First-principles data

| Crystal | Symmetry | System | Method | Remark | Surface energy [J/m2] |
|---|---|---|---|---|---|
| RuB$_{2}$(100) slab | #59 | d$_{slab}$ = 4.3 Å | DFT (r2SCAN) | - | 2.9 |
| Al$_{2}$CuNi(110) slab | #123 | d$_{slab}$ = 8.3 Å | PET-MAD-S 1.6 (machine-learned potential) | - | 1.4 |
| Al$_{2}$Ga$_{3}$NP$_{4}$(11-20) slab | #160 | d$_{slab}$ = 3.7 Å | DFT (PBEsol) | - | 0.6 |
| NbP(110) slab | #109 | d$_{slab}$ = 5.9 Å | DFT (PBEsol) | - | 2.5 |
| InAgSe$_{2}$(100) slab | #129 | d$_{slab}$ = 7.8 Å | DFT (r2SCAN) | - | 0.4 |
| Ga2AlPSb2 | P3m1 | (11-20) surface, 8.4 Å film | DFT (PBEsol) | - | 0.5 |
| ordered AlAs$_{0.5}$Sb$_{0.5}$(11-20) slab | #156 | d$_{slab}$ = 4.2 Å | DFT (PBEsol) | doubtful: it includes the strain energy of another functional's geometry | 0.6 |
| tetragonal zircon BiVO4 | I41/amd | (110) surface, 10.5 Å film | PBE+U | - | 0.5 |